Q: What does r2SCAN+rVV10 give for the band of the umbrella of CH3 bonded to N (6 modes per cell) at the reacting site before the step O-Mo(NMe2)3* → O-MoH(NMe2)2* + MeN=CH2 (earlier: Mo(NMe2)4 binds at O-H and loses NMe2 as HNMe2) on α-cristobalite SiO2(101) with 4.9 single silanols per nm² (1.6 nm² cell) (remark: such values missed their lab check in r2SCAN+rVV10)?
A: The intensity-weighted centroid of the harmonic frequencies is 1425 cm-1 and the harmonic vibrational frequency upon H-to-D isotopic substitution is 1078 cm-1.